{"compound": "SiSb4Te7", "space_group": "#164", "system": "P at the Si position (PSi), site fraction 1/4", "method": "r2SCAN", "remark": "doubtful: it includes the strain energy of another functional's geometry", "substitutional energy [eV]": 0.69}
{"compound": "PtPd3Ni4Si8", "space_group": "Pm", "system": "Al substituting for Ni (10-fold site), 1 in 8", "method": "r2SCAN", "substitutional energy [eV]": 2.09}
{"compound": "Ta2MoPd", "space_group": "#123", "system": "vanadium at the Mo position, site fraction 1/8", "method": "r2SCAN", "substitutional energy [eV]": 0.27}
{"compound": "Hf2Sn2S3Se5", "space_group": "#156", "system": "Br at the Se position (BrSe) (site 3 of 5), site fraction 1/15", "method": "rVV10", "remark": "doubtful", "substitutional energy [eV]": -0.30}
{"compound": "HgZn2S3", "space_group": "R3m", "system": "Cu substituting for Zn (site 1 of 2), 1 in 8", "method": "WC", "remark": "doubtful: it includes the strain energy of another functional's geometry", "substitutional energy [eV]": 1.47}
{"compound": "silica", "space_group": "#182", "system": "Be at the Si position (BeSi), site fraction 1/12", "method": "HSE06", "remark": "doubtful: the cell's symmetry or starting geometry may have kept it from a lower structure", "substitutional energy [eV]": 7.33}
{"compound": "diniobium carbide", "space_group": "#164", "system": "Ru at the Nb position (RuNb), site fraction 1/18", "method": "SCAN+rVV10", "remark": "doubtful: it includes the strain energy of another functional's geometry", "substitutional energy [eV]": 1.26}
{"compound": "Ga2AlN2As", "space_group": "P3m1", "system": "Si substituting for Al (3-fold site), 1 in 6", "method": "PET-MAD-S 1.6 (machine-learned potential)", "substitutional energy [eV]": 2.63}